{"formula": "Te3Se", "sg": "#65", "xc": "r2SCAN+rVV10", "mean Bader basin volume (Te) [Å³]": 30.2, "mean Bader basin volume (Se) [Å³]": 26.5}
{"formula": "CoCuZnGa", "sg": "#99", "xc": "DFT-r2SCAN", "mean Bader basin volume (Co) [Å³]": 12.2, "mean Bader basin volume (Cu) [Å³]": 12.6, "mean Bader basin volume (Zn) [Å³]": 11.9, "mean Bader basin volume (Ga) [Å³]": 12.4}
{"formula": "Tb2CuB8O16", "sg": "#14", "xc": "r2SCAN+U", "mean Bader basin volume (Tb) [Å³]": 13.5, "mean Bader basin volume (Cu) [Å³]": 9.2, "mean Bader basin volume (B) [Å³]": 1.4, "mean Bader basin volume (O) [Å³]": 13.6}
{"formula": "Na3Li3Fe2(CO3)2(PO4)2", "sg": "P1", "xc": "r2SCAN+U", "mean Bader basin volume (Na) [Å³]": 8.3, "mean Bader basin volume (Li) [Å³]": 3.4, "mean Bader basin volume (Fe) [Å³]": 10.2, "mean Bader basin volume (C) [Å³]": 3.4, "mean Bader basin volume (P) [Å³]": 2.8, "mean Bader basin volume (O) [Å³]": 15.6}
{"formula": "Ba3Zn3In8", "sg": "#71", "xc": "DFT-r2SCAN", "mean Bader basin volume (Ba) [Å³]": 27.9, "mean Bader basin volume (Zn) [Å³]": 22.3, "mean Bader basin volume (In) [Å³]": 29.5}
{"formula": "CaRuAl4Si2", "sg": "#123", "xc": "DFT-r2SCAN", "mean Bader basin volume (Ca) [Å³]": 13.7, "mean Bader basin volume (Ru) [Å³]": 37.0, "mean Bader basin volume (Al) [Å³]": 8.1, "mean Bader basin volume (Si) [Å³]": 29.5}
{"formula": "NbRuPd", "sg": "#63", "xc": "DFT-r2SCAN", "mean Bader basin volume (Nb) [Å³]": 12.9, "mean Bader basin volume (Ru) [Å³]": 17.1, "mean Bader basin volume (Pd) [Å³]": 16.1}
{"formula": "CdCrO4", "sg": "Cmcm", "xc": "DFT-r2SCAN", "mean Bader basin volume (Cd) [Å³]": 14.2, "mean Bader basin volume (Cr) [Å³]": 7.3, "mean Bader basin volume (O) [Å³]": 15.9}
{"formula": "RbLaCdTe3", "sg": "#63", "xc": "r2SCAN+rVV10", "mean Bader basin volume (Rb) [Å³]": 29.8, "mean Bader basin volume (La) [Å³]": 23.4, "mean Bader basin volume (Cd) [Å³]": 23.0, "mean Bader basin volume (Te) [Å³]": 49.4}
{"formula": "K3PbPu3Se8", "sg": "#166", "xc": "r2SCAN+rVV10", "mean Bader basin volume (K) [Å³]": 22.1, "mean Bader basin volume (Pb) [Å³]": 25.7, "mean Bader basin volume (Pu) [Å³]": 20.7, "mean Bader basin volume (Se) [Å³]": 38.6}
{"formula": "Mg11Pd4Au9", "sg": "#65", "xc": "DFT-r2SCAN", "mean Bader basin volume (Mg) [Å³]": 5.7, "mean Bader basin volume (Pd) [Å³]": 23.6, "mean Bader basin volume (Au) [Å³]": 28.2}
{"formula": "SrRhGa", "sg": "#62", "xc": "DFT-r2SCAN", "mean Bader basin volume (Sr) [Å³]": 18.4, "mean Bader basin volume (Rh) [Å³]": 25.6, "mean Bader basin volume (Ga) [Å³]": 19.6}
{"formula": "YbCoGa5", "sg": "P4/mmm", "xc": "DFT-r2SCAN", "mean Bader basin volume (Yb) [Å³]": 14.5, "mean Bader basin volume (Co) [Å³]": 14.0, "mean Bader basin volume (Ga) [Å³]": 17.5}
{"formula": "HfPd12Cu6", "sg": "#148", "xc": "DFT-r2SCAN", "mean Bader basin volume (Hf) [Å³]": 11.8, "mean Bader basin volume (Pd) [Å³]": 15.7, "mean Bader basin volume (Cu) [Å³]": 11.6}
{"formula": "Am(IO3)3", "sg": "#14", "xc": "DFT-r2SCAN", "mean Bader basin volume (Am) [Å³]": 17.1, "mean Bader basin volume (I) [Å³]": 17.8, "mean Bader basin volume (O) [Å³]": 15.4}
{"formula": "LaNiRhAs2", "sg": "#129", "xc": "DFT-r2SCAN", "mean Bader basin volume (La) [Å³]": 20.2, "mean Bader basin volume (Ni) [Å³]": 13.0, "mean Bader basin volume (Rh) [Å³]": 18.0, "mean Bader basin volume (As) [Å³]": 18.5}